Relaxed structures from a DFT study of an O vacancy near the interface of amorphous Y2O3 on amorphous SiO2

They can include metastable forms and reference structures, such as a clean host or a free molecule. Learned potentials proposed many of the starting structures, and made any amorphous part.

A periodic cell (O129Si35Y40, charge +2), relaxed in HSE06:
204
Lattice="11 0 0 0 11 0 0 0 24.2653" pbc="T T T"
Y 1.181 0.939 0.009
Si 1.232 5.903 0.174
Y 9.069 6.699 0.355
O 10.772 5.282 0.525
Y 7.265 9.657 0.469
O 10.373 2.272 0.554
Si 4.247 0.878 0.659
O 1.268 7.432 0.74
O 6.942 7.565 0.678
O 5.642 0.229 1.09
O 8.694 0.251 1.06
O 2.366 5.179 1.084
O 5.537 4.583 1.238
Y 5.113 6.677 1.154
O 9.131 8.579 1.441
O 7.943 3.056 1.729
O 3.284 1.578 1.794
O 3.795 8.332 1.775
O 0.738 0.095 1.944
Y 3.758 3.741 2.058
Y 10.06 3.947 2.231
O 8.637 5.811 2.274
Y 7.091 1.09 2.644
O 6.828 9.646 2.691
Y 10.087 10.003 2.779
Y 2.045 7.04 2.857
Y 7.673 7.709 3.03
O 5.558 2.7 3.121
Y 6.953 4.433 3.207
O 5.913 6.473 3.296
Y 1.837 1.103 3.469
O 0.46 2.878 3.586
Y 4.725 9.402 3.646
O 3.336 5.171 3.674
O 0.617 8.573 3.743
O 0.529 5.754 3.922
O 8.826 0.553 3.999
O 8.819 3.936 4.436
O 3.207 10.697 4.386
O 5.957 0.374 4.476
O 8.936 8.738 4.479
O 3.329 7.912 4.604
O 2.939 2.509 4.95
Y 10.35 7.179 5.013
Y 9.966 2.1 5.13
Y 1.716 4.345 5.071
Y 4.65 6.183 5.149
Y 5.071 2.224 5.181
Y 7.504 10.267 5.329
O 0.626 0.36 5.377
O 6.018 4.309 5.396
Y 1.835 9.364 5.383
O 6.127 8.344 5.485
O 0.539 3.019 6.572
Y 7.922 4.468 6.56
O 3.037 5.553 6.575
O 8.879 6.521 6.567
O 8.374 2.266 6.658
O 0.609 7.839 6.658
Y 2.148 1.377 6.769
O 4.354 1.498 7.195
Y 7.069 7.847 7.397
O 6.753 10.568 7.429
O 2.344 10.2 7.483
O 6.615 5.824 8
Y 2.156 6.916 8.014
Y 7.749 1.246 8.416
O 8.945 8.815 8.415
Y 0.092 9.953 8.353
Y 4.569 10.455 8.428
Y 9.969 6.687 8.517
Y 10.925 3.209 8.65
O 9.11 4.522 8.628
O 0.868 5.328 8.742
Y 4.323 2.908 8.845
O 2.148 2.123 8.93
O 9.967 1.099 8.954
O 0.56 8.11 9.219
O 6.532 2.922 9.275
O 5.849 8.649 9.258
O 4.675 1.079 9.905
Y 7.228 4.917 9.884
O 2.77 6.988 10.203
Y 7.762 9.092 10.33
O 3.327 9.741 10.291
O 8.553 6.863 10.367
O 0.751 10.594 10.353
O 7.74 0.237 10.467
O 3.621 4.138 10.615
Y 2.591 0.778 10.834
Y 1.659 5.196 10.776
O 0.216 3.426 10.927
Y 9.921 0.694 11.13
O 5.499 5.985 11.051
Y 4.581 8.048 11.054
Y 1.348 8.602 11.136
O 10.954 6.5 11.433
Y 6.195 1.568 11.541
O 9.734 9.432 11.576
Si 4.676 4.756 11.723
Si 9.378 6.387 11.703
O 8.749 4.886 11.875
O 8.329 2.289 12.047
O 5.745 3.623 12.047
O 6.428 9.06 12.3
O 0.85 1.434 12.364
O 4.141 0.979 12.541
Si 0.498 2.985 12.478
O 3.09 8.353 12.739
Si 8.73 3.583 12.902
O 3.699 5.409 12.92
O 1.663 4.034 12.96
O 8.944 7.33 12.958
Si 9.547 8.839 13.07
O 10.239 3.323 13.424
O 0.052 8.702 13.673
Si 6.883 9.705 13.728
O 6.244 0.25 13.784
O 8.525 9.854 13.794
Si 2.398 5.187 13.873
Si 4.586 0.476 13.989
O 1.352 6.439 13.97
O 7.827 4.016 14.138
Si 3.473 8.581 14.285
O 4.116 10.03 14.456
Si 0.856 7.781 14.775
O 4.466 7.445 14.89
O 4.122 1.486 15.147
O 6.573 8.866 15.07
O 6.824 6.259 15.183
O 2.153 8.592 15.216
O 2.676 4.771 15.384
Si 7.353 4.77 15.477
Si 5.908 7.5 15.643
O 0.089 4.223 15.986
O 6.125 3.916 16.06
O 10.957 7.584 16.079
O 1.975 2.546 16.4
Si 1.641 4.108 16.449
Si 3.346 1.728 16.549
O 8.593 4.804 16.522
O 9.375 2.299 16.861
Si 9.826 3.846 16.937
O 2.857 0.387 17.287
O 6.87 1.672 17.302
O 5.77 7.486 17.27
O 4.356 2.618 17.43
Si 5.91 2.997 17.356
Si 10.592 7.908 17.626
O 9.085 8.473 17.642
Si 8.384 1.552 17.905
O 1.75 4.85 17.885
O 4.169 9.344 18.004
O 8.94 0.063 18.128
O 6.796 9.692 18.107
O 10.726 6.548 18.437
Si 5.574 8.675 18.369
O 0.516 8.966 18.433
O 10.327 4.06 18.472
Si 8.344 9.621 18.497
Si 3.426 10.645 18.589
O 6.331 3.838 18.675
Si 0.444 5.167 18.822
O 4.446 0.677 19.293
O 8.347 2.292 19.35
O 2.373 10.161 19.708
Si 7.144 3.203 19.924
Si 1.085 9.223 19.931
O 5.594 8.426 19.981
O 8.491 9.254 20.079
O 0.869 5.241 20.364
Si 4.979 1.138 20.736
O 1.375 7.831 20.731
O 6.117 2.278 20.75
O 7.71 4.371 20.863
O 0.042 10.065 20.853
O 3.274 6.04 21.061
Si 1.694 6.315 21.244
O 8.366 6.892 21.346
Si 5.467 9.209 21.424
O 5.645 10.821 21.357
Si 8.295 8.497 21.468
O 3.749 1.764 21.571
O 5.859 6.086 21.669
Si 7.408 5.649 21.788
Si 4.363 5.785 22.225
O 6.912 8.897 22.239
O 4.209 8.844 22.265
Si 10.678 10.021 22.429
O 4.403 4.175 22.562
O 9.438 8.923 22.578
Si 3.648 2.76 22.839
O 1.311 6.099 22.8
O 10.166 0.439 23.066
O 7.772 5.263 23.315
O 0.984 9.774 23.297
O 7.977 1.847 23.383
O 2.227 2.721 23.505
O 4.013 6.605 23.551
Y 2.843 8.724 23.931
O 4.737 2.182 23.992
Y 6.8 3.426 24.116
Si 9.233 1.322 24.188
O 3.254 10.898 24.163

A periodic cell (O129Si35Y40, charge +1, net moment 1 μB), relaxed in HSE06:
204
Lattice="11 0 0 0 11 0 0 0 24.2653" pbc="T T T"
Y 1.192 0.955 0.012
Si 1.22 5.907 0.174
Y 9.038 6.715 0.436
O 10.755 5.306 0.541
Y 7.277 9.662 0.489
Si 4.258 0.9 0.635
O 10.396 2.288 0.564
O 1.278 7.44 0.723
O 6.936 7.568 0.69
O 8.693 0.281 1.035
O 5.666 0.277 1.053
O 2.355 5.171 1.071
O 5.523 4.593 1.238
Y 5.111 6.691 1.173
O 9.12 8.606 1.466
O 7.945 3.099 1.726
O 3.287 1.583 1.772
O 3.802 8.364 1.752
O 0.772 0.077 1.924
Y 3.752 3.747 2.077
Y 10.073 3.989 2.284
O 8.63 5.866 2.367
Y 7.098 1.112 2.635
O 6.813 9.676 2.652
Y 2.051 7.048 2.844
Y 10.111 10.01 2.791
O 5.554 2.711 3.121
Y 7.617 7.758 3.135
Y 6.938 4.454 3.221
O 5.876 6.464 3.308
Y 1.844 1.083 3.473
O 0.451 2.853 3.578
O 3.308 5.18 3.67
O 0.652 8.569 3.743
Y 4.746 9.423 3.671
O 0.493 5.723 3.838
O 8.834 0.569 3.954
O 8.818 3.916 4.434
O 3.225 10.707 4.446
O 5.982 0.388 4.469
O 3.335 7.909 4.539
O 8.997 8.8 4.468
O 2.936 2.52 4.91
Y 1.684 4.333 5.042
Y 10.345 7.168 4.962
Y 9.956 2.079 5.12
Y 5.067 2.22 5.183
Y 4.591 6.19 5.186
O 0.612 0.357 5.308
O 6.288 8.394 5.304
Y 7.547 10.313 5.346
O 6.003 4.315 5.402
Y 1.861 9.336 5.417
Y 7.918 4.459 6.543
O 2.962 5.461 6.543
O 8.863 6.501 6.49
O 8.285 2.181 6.606
O 0.502 3.004 6.56
O 0.613 7.759 6.626
Y 2.124 1.395 6.752
O 4.327 1.482 7.181
Y 6.94 7.887 7.394
O 6.698 10.51 7.431
O 2.162 10.303 7.508
O 6.643 5.821 8.005
Y 2.209 6.911 7.986
Y 7.706 1.208 8.412
Y 9.965 6.701 8.423
O 8.889 8.79 8.384
Y 0.075 9.983 8.366
Y 4.51 10.35 8.401
Y 10.928 3.214 8.648
O 9.101 4.498 8.578
Y 4.308 2.871 8.843
O 0.851 5.306 8.752
O 9.936 1.096 8.942
O 2.134 2.148 8.933
O 0.546 8.108 9.193
O 6.527 2.895 9.322
O 5.893 8.669 9.356
O 4.655 1.042 9.892
Y 7.25 4.917 9.861
O 2.757 6.964 10.23
Y 7.789 9.065 10.345
O 3.298 9.707 10.282
O 8.607 6.84 10.351
O 0.737 10.601 10.361
O 7.751 0.222 10.475
O 3.628 4.115 10.622
Y 2.587 0.757 10.824
Y 1.656 5.172 10.75
O 0.191 3.393 10.938
Y 4.58 8.018 11.049
Y 9.913 0.706 11.125
O 5.516 5.949 11.061
Y 1.347 8.579 11.108
Y 6.184 1.56 11.514
O 10.993 6.492 11.479
O 9.755 9.439 11.595
Si 4.679 4.729 11.733
Si 9.411 6.376 11.697
O 8.772 4.879 11.877
O 8.319 2.286 12.052
O 5.716 3.586 12.11
O 6.429 9.039 12.328
O 0.868 1.422 12.383
O 4.139 0.947 12.537
Si 0.499 2.968 12.486
O 3.094 8.356 12.75
Si 8.736 3.576 12.902
O 3.699 5.407 12.921
O 8.949 7.328 12.943
O 1.655 4.031 12.961
Si 9.554 8.835 13.078
O 10.238 3.295 13.436
O 0.047 8.697 13.706
Si 6.886 9.698 13.74
O 6.246 0.243 13.799
O 8.528 9.842 13.811
Si 2.398 5.182 13.866
Si 4.588 0.466 13.989
O 1.356 6.431 13.997
O 7.84 4.024 14.142
Si 3.477 8.581 14.292
O 4.117 10.028 14.484
Si 0.862 7.776 14.789
O 4.471 7.443 14.901
O 4.114 1.489 15.139
O 6.578 8.87 15.094
O 6.833 6.263 15.192
O 2.159 8.586 15.231
O 2.688 4.752 15.375
Si 7.362 4.774 15.476
Si 5.912 7.502 15.651
O 0.096 4.224 15.98
O 6.134 3.92 16.062
O 10.968 7.574 16.099
O 1.976 2.548 16.424
Si 1.648 4.113 16.444
Si 3.35 1.728 16.546
O 8.6 4.805 16.527
O 9.384 2.301 16.862
Si 9.836 3.848 16.934
O 2.864 0.388 17.287
O 6.879 1.679 17.309
O 5.777 7.482 17.281
O 4.365 2.617 17.426
Si 5.916 3.002 17.357
Si 10.594 7.912 17.637
O 9.089 8.484 17.647
Si 8.393 1.564 17.911
O 1.754 4.876 17.871
O 4.174 9.342 18
O 8.943 0.074 18.139
O 6.8 9.699 18.103
Si 5.58 8.678 18.369
O 0.52 8.971 18.438
O 10.344 4.062 18.466
O 10.716 6.555 18.457
Si 8.346 9.631 18.502
Si 3.433 10.644 18.587
O 6.332 3.846 18.676
Si 0.452 5.177 18.819
O 4.458 0.673 19.287
O 8.359 2.317 19.348
O 2.381 10.16 19.706
Si 7.149 3.217 19.928
Si 1.087 9.231 19.937
O 5.602 8.435 19.979
O 8.489 9.267 20.083
O 0.888 5.241 20.357
Si 4.985 1.143 20.731
O 6.13 2.274 20.74
O 1.36 7.836 20.735
O 0.047 10.083 20.849
O 7.704 4.389 20.868
O 3.277 6.074 21.061
Si 1.694 6.322 21.25
O 8.368 6.906 21.338
Si 5.467 9.214 21.427
O 5.643 10.827 21.36
O 3.753 1.785 21.547
Si 8.298 8.51 21.474
O 5.861 6.109 21.671
Si 7.41 5.669 21.799
Si 4.364 5.809 22.227
O 4.2 8.844 22.247
O 6.91 8.902 22.239
Si 10.684 10.043 22.43
O 4.395 4.195 22.533
O 9.439 8.95 22.575
Si 3.644 2.781 22.818
O 1.302 6.084 22.795
O 10.181 0.467 23.056
O 7.771 5.286 23.324
O 0.99 9.787 23.29
O 8.017 1.911 23.36
O 2.219 2.734 23.468
O 4.015 6.619 23.557
Y 2.853 8.741 23.941
O 4.734 2.209 23.967
Y 6.804 3.446 24.129
O 3.273 10.918 24.131
Si 9.25 1.357 24.182

A periodic cell (O129Si35Y40), relaxed in HSE06:
204
Lattice="11 0 0 0 11 0 0 0 24.2653" pbc="T T T"
Y 1.207 0.956 0.007
Si 1.229 5.892 0.168
Y 9.04 6.697 0.439
O 10.401 2.287 0.54
O 10.763 5.296 0.53
Y 7.296 9.646 0.5
Si 4.269 0.892 0.626
O 1.296 7.431 0.702
O 6.954 7.552 0.655
O 8.706 0.276 1.007
O 2.371 5.15 1.041
O 5.672 0.276 1.07
O 5.517 4.575 1.233
Y 5.138 6.683 1.175
O 9.147 8.583 1.469
O 3.279 1.589 1.735
O 7.933 3.074 1.695
O 3.84 8.373 1.699
O 0.789 0.086 1.908
Y 3.748 3.744 2.097
Y 10.053 3.966 2.274
O 8.61 5.83 2.342
Y 7.135 1.1 2.648
O 6.851 9.651 2.628
Y 2.082 7.073 2.824
Y 10.159 9.986 2.79
O 5.552 2.687 3.121
Y 6.923 4.434 3.221
Y 7.652 7.736 3.169
O 5.89 6.459 3.309
Y 1.867 1.076 3.473
O 0.454 2.848 3.554
O 3.296 5.188 3.654
O 0.754 8.631 3.739
Y 4.815 9.432 3.663
O 0.506 5.763 3.797
O 8.881 0.523 3.94
O 8.787 3.805 4.354
O 3.315 10.753 4.424
O 6.06 0.378 4.48
O 3.387 7.92 4.452
O 9.056 8.78 4.464
O 2.942 2.542 4.884
Y 1.65 4.34 5.006
Y 10.466 7.233 4.992
Y 9.967 2.051 5.103
Y 5.072 2.186 5.185
Y 4.551 6.197 5.2
O 0.665 0.371 5.295
O 6.365 8.417 5.25
O 6.004 4.308 5.416
Y 2 9.362 5.449
Y 7.609 10.288 5.388
O 9.207 6.21 6.404
O 0.472 3.013 6.546
Y 7.959 4.435 6.532
O 2.857 5.484 6.499
O 8.287 2.14 6.589
O 0.664 7.956 6.662
Y 2.104 1.45 6.757
O 4.304 1.52 7.189
O 6.645 10.5 7.435
Y 6.549 8.001 7.461
O 2.167 10.397 7.542
O 6.813 5.919 7.997
Y 2.215 6.947 7.99
Y 0.062 9.937 8.322
Y 7.672 1.207 8.408
Y 9.883 6.687 8.412
O 8.876 8.809 8.373
Y 4.387 10.363 8.407
Y 10.909 3.218 8.643
O 9.064 4.439 8.635
O 0.805 5.312 8.764
O 9.905 1.105 8.925
O 2.104 2.19 8.946
Y 4.277 2.888 8.863
O 0.503 8.089 9.22
O 6.495 2.914 9.309
O 5.861 8.76 9.459
O 4.604 1.078 9.928
Y 7.254 4.926 9.864
O 2.717 6.979 10.275
Y 7.808 9.073 10.329
O 3.24 9.728 10.323
O 0.7 10.615 10.344
O 8.594 6.851 10.39
O 7.737 0.239 10.476
O 3.593 4.142 10.631
Y 1.608 5.186 10.738
Y 2.543 0.777 10.841
O 0.153 3.376 10.953
Y 9.898 0.723 11.093
O 5.495 5.963 11.057
Y 4.543 8.037 11.067
Y 1.308 8.597 11.114
Y 6.154 1.562 11.512
O 10.975 6.492 11.537
O 9.745 9.455 11.63
Si 4.657 4.745 11.729
Si 9.393 6.389 11.735
O 8.747 4.892 11.911
O 8.292 2.294 12.057
O 5.688 3.593 12.105
O 0.855 1.423 12.41
O 6.427 9.049 12.359
Si 0.477 2.968 12.498
O 4.121 0.94 12.562
O 3.074 8.378 12.785
Si 8.717 3.575 12.91
O 3.698 5.412 12.94
O 1.634 4.036 12.966
O 8.936 7.341 12.983
Si 9.54 8.85 13.109
O 10.216 3.294 13.453
O 0.032 8.707 13.745
O 6.233 0.248 13.836
Si 6.881 9.707 13.764
Si 2.388 5.183 13.863
O 8.521 9.855 13.855
Si 4.576 0.469 14.013
O 1.351 6.432 14.016
O 7.818 4.004 14.159
Si 3.462 8.593 14.321
O 4.099 10.041 14.536
Si 0.855 7.773 14.805
O 4.46 7.45 14.923
O 6.571 8.875 15.12
O 4.105 1.505 15.158
O 6.825 6.262 15.191
O 2.147 8.582 15.268
O 2.683 4.741 15.371
Si 7.346 4.772 15.481
Si 5.907 7.502 15.655
O 0.087 4.224 15.974
O 6.114 3.931 16.077
O 10.964 7.54 16.116
Si 1.639 4.121 16.442
O 1.966 2.555 16.459
O 8.587 4.8 16.533
Si 3.342 1.736 16.563
O 9.382 2.296 16.85
Si 9.829 3.845 16.926
O 2.858 0.389 17.297
O 6.875 1.683 17.304
O 5.784 7.466 17.288
Si 5.909 3.005 17.366
O 4.359 2.617 17.451
Si 10.588 7.901 17.644
O 9.089 8.486 17.642
Si 8.391 1.561 17.899
O 1.739 4.904 17.86
O 4.176 9.331 17.983
O 8.939 0.071 18.129
O 6.798 9.697 18.096
Si 5.583 8.67 18.362
O 0.527 8.957 18.433
O 10.344 4.055 18.457
O 10.684 6.553 18.486
Si 8.343 9.628 18.498
Si 3.441 10.631 18.582
O 6.336 3.844 18.683
Si 0.441 5.178 18.82
O 4.481 0.647 19.278
O 8.369 2.313 19.336
O 2.392 10.144 19.701
Si 7.163 3.211 19.926
Si 1.097 9.214 19.933
O 5.606 8.429 19.968
O 8.489 9.262 20.076
O 0.893 5.226 20.352
Si 5.001 1.129 20.722
O 6.149 2.257 20.73
O 1.372 7.817 20.722
O 0.056 10.068 20.84
O 7.728 4.382 20.855
O 3.287 6.056 21.05
Si 1.705 6.305 21.245
O 8.379 6.898 21.33
Si 5.473 9.203 21.418
O 5.657 10.816 21.359
O 3.763 1.78 21.515
Si 8.304 8.502 21.47
O 5.873 6.092 21.641
Si 7.421 5.658 21.791
Si 4.381 5.795 22.216
O 4.192 8.834 22.213
O 6.912 8.885 22.226
Si 10.695 10.038 22.424
O 4.413 4.18 22.514
O 9.445 8.948 22.564
Si 3.657 2.767 22.797
O 1.311 6.068 22.785
O 10.194 0.466 23.032
O 8.031 1.913 23.325
O 7.772 5.268 23.312
O 1.001 9.78 23.28
O 2.224 2.724 23.427
O 4.045 6.61 23.543
O 4.749 2.184 23.933
Y 2.874 8.73 23.933
Y 6.801 3.426 24.126
O 3.292 10.909 24.11
Si 9.257 1.355 24.158

A periodic cell (O129Si35Y40, charge -1, net moment 1 μB), relaxed in HSE06:
204
Lattice="11 0 0 0 11 0 0 0 24.2653" pbc="T T T"
Y 1.232 0.95 0.001
Si 1.239 5.867 0.181
Y 9.042 6.668 0.436
O 10.423 2.271 0.539
O 10.77 5.278 0.534
Y 7.306 9.629 0.487
Si 4.293 0.893 0.592
O 6.959 7.531 0.617
O 1.316 7.408 0.708
O 5.71 0.306 1.034
O 8.723 0.259 0.979
O 2.382 5.106 1.031
O 5.511 4.551 1.235
Y 5.149 6.668 1.183
O 9.156 8.566 1.443
O 3.294 1.606 1.681
O 7.94 3.047 1.684
O 3.849 8.355 1.688
O 0.828 0.077 1.892
Y 3.758 3.74 2.152
Y 10.05 3.938 2.301
O 8.601 5.809 2.328
O 6.839 9.623 2.588
Y 7.166 1.069 2.661
Y 2.107 7.097 2.837
Y 10.191 9.975 2.765
O 5.57 2.655 3.12
Y 6.93 4.413 3.224
Y 7.665 7.719 3.159
O 5.899 6.446 3.305
Y 1.897 1.098 3.46
O 0.46 2.846 3.569
O 3.292 5.228 3.655
O 0.789 8.654 3.734
Y 4.888 9.438 3.736
O 0.509 5.786 3.797
O 8.927 0.501 3.909
O 8.793 3.771 4.323
O 9.085 8.752 4.407
O 3.396 10.802 4.422
O 6.158 0.357 4.514
O 3.417 7.945 4.456
O 2.981 2.587 4.835
Y 1.635 4.349 4.994
Y 10.502 7.262 5.013
O 0.771 0.412 5.241
Y 9.952 1.999 5.165
Y 5.109 2.145 5.186
Y 4.553 6.202 5.212
O 6.418 8.38 5.269
O 5.993 4.316 5.391
Y 2.036 9.417 5.44
Y 7.739 10.245 5.448
O 9.24 6.219 6.41
Y 7.935 4.479 6.532
O 2.828 5.512 6.49
O 8.235 2.297 6.621
O 0.47 3.029 6.551
O 0.7 8.036 6.641
Y 2.12 1.506 6.744
O 4.3 1.57 7.183
O 6.545 10.5 7.437
Y 6.553 8.004 7.501
O 2.145 10.467 7.544
O 6.76 5.88 8.013
Y 2.17 6.976 7.972
Y 0.046 10.027 8.234
Y 7.743 1.144 8.342
O 8.62 8.635 8.391
Y 4.398 10.381 8.397
Y 9.817 6.689 8.452
Y 10.894 3.247 8.653
O 9.051 4.484 8.676
O 0.791 5.339 8.777
O 2.103 2.243 8.946
Y 4.283 2.907 8.865
O 9.909 1.203 9
O 0.4 8.146 9.182
O 6.503 2.864 9.38
O 5.804 8.784 9.493
O 4.562 1.087 9.916
Y 7.238 4.904 9.888
O 2.661 7.012 10.259
O 3.189 9.744 10.335
O 0.665 10.653 10.317
Y 7.75 9.042 10.376
O 7.739 0.216 10.467
O 8.549 6.831 10.456
O 3.59 4.161 10.646
Y 1.598 5.202 10.737
Y 2.519 0.794 10.82
O 0.153 3.402 10.975
Y 9.876 0.724 11.11
O 5.474 5.994 11.065
Y 4.478 8.053 11.063
Y 1.241 8.634 11.061
Y 6.162 1.593 11.437
O 10.956 6.499 11.547
O 9.751 9.431 11.648
Si 4.657 4.765 11.739
Si 9.379 6.378 11.775
O 8.747 4.878 11.962
O 8.288 2.277 12.088
O 5.705 3.626 12.106
O 0.865 1.429 12.419
O 6.397 9.044 12.395
O 4.14 0.956 12.547
Si 0.481 2.971 12.509
O 3.032 8.38 12.796
Si 8.719 3.553 12.94
O 1.634 4.038 12.989
O 3.699 5.422 12.959
O 8.94 7.331 13.034
Si 9.536 8.845 13.132
O 10.222 3.272 13.478
O 0.017 8.723 13.792
Si 6.869 9.714 13.783
O 6.232 0.252 13.873
Si 2.386 5.19 13.872
O 8.511 9.858 13.861
Si 4.578 0.481 13.997
O 1.344 6.434 14.028
O 7.825 3.97 14.199
Si 3.45 8.604 14.318
O 4.083 10.055 14.524
Si 0.858 7.775 14.818
O 4.457 7.463 14.917
O 4.086 1.512 15.148
O 6.574 8.877 15.144
O 6.819 6.256 15.184
O 2.15 8.581 15.289
O 2.679 4.752 15.386
Si 7.339 4.769 15.493
Si 5.902 7.499 15.649
O 0.079 4.235 15.984
O 6.097 3.945 16.093
O 10.982 7.511 16.136
Si 1.632 4.128 16.449
O 1.956 2.562 16.468
Si 3.331 1.735 16.554
O 8.574 4.803 16.557
O 9.383 2.298 16.846
Si 9.822 3.849 16.934
O 2.85 0.388 17.292
O 6.872 1.685 17.295
O 5.782 7.448 17.284
O 4.35 2.607 17.45
Si 5.898 3 17.368
O 9.098 8.486 17.629
Si 10.593 7.891 17.652
Si 8.387 1.559 17.89
O 1.73 4.909 17.869
O 4.178 9.322 17.953
O 8.932 0.068 18.12
O 6.8 9.684 18.085
Si 5.581 8.66 18.348
O 0.534 8.949 18.434
O 10.34 4.051 18.465
O 10.67 6.551 18.511
Si 8.344 9.62 18.488
Si 3.449 10.62 18.564
O 6.321 3.831 18.691
Si 0.434 5.177 18.834
O 4.508 0.622 19.251
O 8.372 2.312 19.324
O 2.409 10.128 19.691
Si 7.163 3.201 19.925
Si 1.109 9.207 19.933
O 5.596 8.424 19.953
O 8.494 9.245 20.062
O 0.893 5.218 20.363
Si 5.003 1.114 20.702
O 6.167 2.228 20.725
O 1.37 7.808 20.721
O 7.728 4.379 20.841
O 0.072 10.068 20.832
O 3.288 6.061 21.045
Si 1.708 6.299 21.255
O 8.384 6.886 21.336
Si 5.466 9.187 21.41
O 5.637 10.802 21.358
O 3.756 1.787 21.456
Si 8.309 8.492 21.462
O 5.875 6.091 21.628
Si 7.419 5.646 21.793
Si 4.384 5.791 22.209
O 4.189 8.804 22.201
O 6.913 8.879 22.205
Si 10.709 10.033 22.419
O 4.41 4.174 22.476
O 9.451 8.951 22.545
Si 3.656 2.76 22.755
O 1.317 6.058 22.792
O 10.217 0.465 23.017
O 8.066 1.922 23.301
O 7.766 5.239 23.306
O 1.011 9.76 23.274
O 2.218 2.707 23.364
O 4.054 6.592 23.542
O 4.76 2.163 23.863
Y 2.888 8.712 23.946
Si 9.276 1.351 24.148
Y 6.801 3.393 24.139
O 3.32 10.891 24.091
